Calculated properties

Calculations on near-interfacial V_O in an amorphous HfO2/In2O3 bilayer, both layers amorphous (0.0 Å deep in the a-HfO2 layer measured from interface 1, bonded to 3 Hf and 1 In) with HSE06 (remark: one site in one model; shallow levels aren't counted; a lower structure may be missing) yield a stable charge across the gap of amorphous In2O3 of 2 e.